Crystal	Space group	Method	Result
orthorhombic Nd$_{2}$NCl$_{2}$F	Ibam	r2SCAN	m*$_{DOS}$ (electrons) 0.64 m0; conduction band effective density of states N$_{c}$ at room temperature 1.3e+19 per cm³; energy separation between the two lowest conduction bands 0.97 eV; hole effective mass 1.8 m0; DOS effective mass m*$_{DOS}$ (holes) 5.5 m0; effective density of states for holes at room temperature 3.2e+20 per cm³
La2MgAu4Zn3	P-4m2	r2SCAN	resistivity–mean free path product along the worst axis 20.2 ×10⁻¹⁶ Ω m²